{"formula": "F48 Mg8 Po1 Si7", "sg": "No. 148", "xc": "HSE06", "density [g/cm³]": 3.19, "energy above competing phases [meV/atom]": 17}
{"formula": "Ti4O5", "sg": "I4/m", "case": "(001) surface", "xc": "RPBE", "adsorption energy of whole N2 in RPBE [eV]": -0.31}
{"formula": "Nd6 O7 Se2 (011̄3) surface", "sg": "No. 164", "xc": "r2SCAN", "remark": "on (01−13), O next to Nd, H to Nd and O", "barrier to splitting adsorbed H2O in r2SCAN [eV]": 0.06, "transition-state energy for splitting H2O in r2SCAN [eV]": -0.75}
{"formula": "Nb3 Ni17 Sb2 Ta2 Tl1", "sg": "No. 123", "xc": "r2SCAN", "shear modulus [GPa]": 47, "Young's modulus [GPa]": 122}